## Hf(NH2)I2 adsorbed on Hf/N-terminated HfN(100)
rev-vdW-DF2 results
d_N–H of the adsorbed species: 1.03 Å